UTe2Br (C2/m) by r²SCAN+rVV10 -> mean Bader charge on uranium atoms 1.77 e, mean Bader charge on tellurium atoms -0.58 e, mean Bader charge on bromine atoms -0.61 e
Ta-Nb-Au compound Ta4Nb4Au (I4/mmm) by r²SCAN -> N(EF) 0.78 per eV per atom
Y3Pd4Ga2 (C2/m) by r²SCAN -> Fermi-level DOS projected onto Y 4d orbitals (per eV per Y atom) 0.82, Fermi-level DOS projected onto Pd 4d orbitals (per eV per Pd atom) 0.20, Fermi-level DOS projected onto Ga 4s orbitals (per eV per Ga atom) 0.048, Fermi-level DOS projected onto Ga 4p orbitals (per eV per Ga atom) 0.88
NaVF3 (sodium vanadium fluoride) (Pnma) by r²SCAN+U -> number of 3d electrons per vanadium atom in filled states 3.4, normalized first moment of the occupied V 3d projected density of states about the VBM -0.76 eV, number of 2p electrons per fluorine atom in filled states 5.7, normalized first moment of the occupied F 2p projected density of states about the VBM -6.25 eV
ordered K1.5Li0.5PuSe3 (C2/m) by r²SCAN+rVV10 -> Pu–Se nearest-neighbor distance 2.83 Å, Li–Se nearest-neighbor distance 2.89 Å, K–Se nearest-neighbor distance 3.26 Å
Ba4CePu3O12 (Im-3m) by r²SCAN -> energy above hull (E_hull) 46 meV per atom, atomisation energy per atom 6.11 eV/atom, D_calc 7.84 g/cc, spin-orbit-corrected formation energy per atom -3.340 eV/atom
EuNiB3O7 (Cmme) by r²SCAN+U -> saturation magnetic polarisation Js 0.88 T, spin polarization at EF 100 %
AcOBr (P4/nmm) by GW (G0W0@r²SCAN) -> calculated band-gap energy 6.39 eV